r2SCAN+U gives Sr2ScMoO6 (No. 14) a highest phonon frequency of 810 cm-1, a mean phonon frequency of 315 cm-1, a Debye temperature of the mean phonon frequency of 604 K, a widest phonon gap of 100 cm-1, a zero point energy of 58.6 meV/atom and an isochoric specific heat at 298 K of 0.487 J/(g K).